DFT results

At the DFT (r2SCAN) level, an In atom (bonded to 6 O; 3.86 Å from the defect) at an O vacancy (charge 0; the missing O was bonded to 1 In, 2 Ga and 1 Zn; nearest metals Zn at 1.7 Å, Ga at 1.8 Å, Ga at 1.9 Å, In at 2.5 Å and Zn at 3.7 Å) in low-density non-crystalline InGaZnO4 (mass density 5.24 g/cm³) (remark: such values missed their lab check, which had only other elements; a learned potential made the glass) shows a ¹¹⁵In quadrupolar coupling constant C_Q of 297 MHz and an EFG asymmetry parameter η of 0.79.